DFT results

| Compound | System | Theory | Remark | IR intensity per cell from the dynamic dipole normal to the surface [km/mol] |
|---|---|---|---|---|
| α-cristobalite SiO2(101) with 4.9 single silanols per nm² | band of the Hf-O stretch of OH bonded to Hf and Zr (mixed with the skeletal bend at Zr bonded to three Cl and two O; one mode per cell) at the reacting site after the step Hf-O-H* + ZrCl4 → Hf-O-ZrCl3* + HCl (earlier: HfCl4 binds at O-H and loses Cl as HCl, then H2O replaces the grafted group's Cl with OH, releasing HCl (three times)), 1.6 nm² cell | rev-vdW-DF2 | not checked against measurements; the product may have lower forms | 1.4 |